| Crystal | Space group | Case | Method | Result |
|---|---|---|---|---|
| orthorhombic ordered GaAs0.2Sb0.8 | Imm2 | -1.5% uniaxial strain along [100] | MACE-MPA-0 (machine-learned potential) | energy relative to the unstrained cell 1.388 meV/atom; uniaxial stress, positive in tension -1.041 GPa |
| orthorhombic mercury thiogallate | Ama2 | +2.4% biaxial strain in the (001) plane | DFT (PBEsol) | energy relative to the unstrained cell 3.078 meV/atom; mean in-plane stress, positive in tension 0.953 GPa |
| trigonal ordered Si0.5Ge0.25Sn0.25 | P3m1 | +2% biaxial strain in the (0001) plane, other dimensions held | GFN1-xTB (tight binding) | energy relative to the unstrained cell 8.956 meV/atom; mean in-plane stress, positive in tension 2.685 GPa |
| tetragonal BaPbZr2O6 | P4/mmm | -4.5% uniaxial strain along [110], other dimensions held | PET-OMAD-S (machine-learned potential) | energy relative to the unstrained cell 26.28 meV/atom; uniaxial stress, positive in tension -13.58 GPa |
| Zn2SeS | P3m1 | +2% uniaxial strain along [11-20] | Stillinger-Weber (force field) | energy relative to the unstrained cell 2.248 meV/atom; uniaxial stress, positive in tension 1.708 GPa |
| BeZnSeTe | Pmm2 | +2.4% biaxial strain in the (100) plane | PBE+D3(BJ) | energy relative to the unstrained cell 5.041 meV/atom; mean in-plane stress, positive in tension 1.491 GPa |
| orthorhombic W3MoS6Se2 | Imm2 | -2% biaxial strain in the (010) plane | GFN1-xTB (tight binding) | energy relative to the unstrained cell 9.864 meV/atom; mean in-plane stress, positive in tension -4.654 GPa |
| cubic Ac2ZnSn | Fm-3m | +1% biaxial strain in the (001) plane, other dimensions held | MACE-MPA-0 (machine-learned potential) | energy relative to the unstrained cell 1.508 meV/atom; mean in-plane stress, positive in tension 0.714 GPa |
| Ge5Si11 | Pm | -2% biaxial strain in the (010) plane | PET-OMAD-S (machine-learned potential) | energy relative to the unstrained cell 8.511 meV/atom; mean in-plane stress, positive in tension -3.331 GPa |
| monoclinic strontium dialuminate | C2/c | -3.6% uniaxial strain along [100] | CHGNet 0.3.0 (machine-learned potential) | energy relative to the unstrained cell 5.330 meV/atom; uniaxial stress, positive in tension -3.496 GPa |
| Hf2ZrNbO8 | P-4m2 | +1.5% uniaxial strain along [110] | MACE-MPA-0 (machine-learned potential) | energy relative to the unstrained cell 3.285 meV/atom; uniaxial stress, positive in tension 6.174 GPa |
| NbWO4 | Cmmm | +4.5% shear strain between [001] and [100] | DFT (PBEsol) | energy relative to the unstrained cell 9.696 meV/atom; shear stress 6.062 GPa |
| tungsten disulphide | - | 2D sheet, +1% biaxial strain in its plane | DFT (r2SCAN) | energy relative to the unstrained cell 3.391 meV/atom; mean in-plane stress, positive in tension 1.869 N/m |
| monoclinic ordered TiSi0.5Ge0.5 | P2_1/m | +0.5% biaxial strain in the (001) plane | PET-OMat-S (machine-learned potential) | energy relative to the unstrained cell 0.540 meV/atom; mean in-plane stress, positive in tension 1.121 GPa |
| trigonal ordered Mg0.25Cd0.75O | P3m1 | +0.5% uniaxial strain along [0001] | DFT (LDA) | energy relative to the unstrained cell 0.089 meV/atom; uniaxial stress, positive in tension 0.395 GPa |
| TaNO | C2/m | +1.6% uniaxial strain along [100] | MACE-MPA-0 (machine-learned potential) | energy relative to the unstrained cell 2.429 meV/atom; uniaxial stress, positive in tension 3.456 GPa |
| orthorhombic SnHfS3 | Pnma | -3% uniaxial strain along [010] | DFT (PBEsol) | energy relative to the unstrained cell 7.012 meV/atom; uniaxial stress, positive in tension -3.253 GPa |
| monoclinic NaLiMn2O4 | P2 | -2% uniaxial strain along [001] | SevenNet-0+D3(BJ) (machine-learned potential) | energy relative to the unstrained cell 1.783 meV/atom; uniaxial stress, positive in tension -2.798 GPa |
| monoclinic KH2PO3Te | Cm | +2.4% uniaxial strain along [010], other dimensions held | PET-MAD-S 1.6 (machine-learned potential) | energy relative to the unstrained cell 1.415 meV/atom; uniaxial stress, positive in tension 1.068 GPa |
| CdZnO2 | R3m | +2% biaxial strain in the (0001) plane | PET-OMat-S (machine-learned potential) | energy relative to the unstrained cell 5.484 meV/atom; mean in-plane stress, positive in tension 2.986 GPa |
| tetragonal ordered InP0.5As0.5 | P-4m2 | +1% uniaxial strain along [100] | DFT (PBE) | energy relative to the unstrained cell 0.495 meV/atom; uniaxial stress, positive in tension 0.705 GPa |
| tetragonal Ba2TiSnO6 | P4/mmm | +1% biaxial strain in the (001) plane | rigid-ion Morse (force field) | energy relative to the unstrained cell 2.059 meV/atom; mean in-plane stress, positive in tension 2.420 GPa |
| orthorhombic ordered Zr0.5Ti0.5O2 | Cmmm | -2.4% biaxial strain in the (100) plane, other dimensions held | SevenNet-0+D3(BJ) (machine-learned potential) | energy relative to the unstrained cell 23.79 meV/atom; mean in-plane stress, positive in tension -14.27 GPa |
| orthorhombic Ca3SiO | Imma | -1% biaxial strain in the (001) plane | PET-OMAD-S (machine-learned potential) | energy relative to the unstrained cell 1.815 meV/atom; mean in-plane stress, positive in tension -1.465 GPa |
| orthorhombic Co2Ni3Si10 | Immm | -1.5% uniaxial strain along [100] | DFT (PBEsol) | energy relative to the unstrained cell 1.893 meV/atom; uniaxial stress, positive in tension -3.171 GPa |
| monoclinic SrGa2As2 | P2_1/c | -2% biaxial strain in the (001) plane | MACE-MPA-0 (machine-learned potential) | energy relative to the unstrained cell 3.597 meV/atom; mean in-plane stress, positive in tension -1.150 GPa |
| 1T-HfS2 | P-3m1 | -0.5% biaxial strain in the (0001) plane | MACE-MPA-0+D3(BJ) (machine-learned potential) | energy relative to the unstrained cell 0.618 meV/atom; mean in-plane stress, positive in tension -0.932 GPa |
| rutile titania | P4_2/mnm | -1% biaxial strain in the (001) plane | GFN1-xTB (tight binding) | energy relative to the unstrained cell 1.460 meV/atom; mean in-plane stress, positive in tension -2.560 GPa |
| trigonal ordered Mg0.5Zn0.5O | P3m1 | -1.5% biaxial strain in the (0001) plane | rigid-ion Morse (force field) | energy relative to the unstrained cell 2.764 meV/atom; mean in-plane stress, positive in tension -2.589 GPa |
| In | I4/mmm | +3.6% biaxial strain in the (001) plane | PET-MAD-S 1.6 (machine-learned potential) | energy relative to the unstrained cell 5.177 meV/atom; mean in-plane stress, positive in tension 0.835 GPa |
| orthorhombic CaCdAsI | Pmm2 | +1% uniaxial strain along [001] | MACE-MPA-0 (machine-learned potential) | energy relative to the unstrained cell 0.178 meV/atom; uniaxial stress, positive in tension 0.159 GPa |
| cubic ordered In0.75Ga0.25P | P-43m | -2.4% biaxial strain in the (111) plane | SevenNet-l3i5 (machine-learned potential) | energy relative to the unstrained cell 12.03 meV/atom; mean in-plane stress, positive in tension -3.238 GPa |